Simulation summary

| crystal | case | theory | cell volume per cation [Å³] | unit-cell c/a ratio | σin-plane, mean (+ tensile, − compressive) [GPa] |
|---|---|---|---|---|---|
| layered hexagonal ZnO alloyed with Ca (25% of the cation sublattice), flat layers imposed | clamped to the wurtzite phase's (0001) plane at +3% biaxial strain, one quasi-random Zn36Ca12O48 cell | r2SCAN+rVV10 | 24.28 | 1.340 | -4.4 |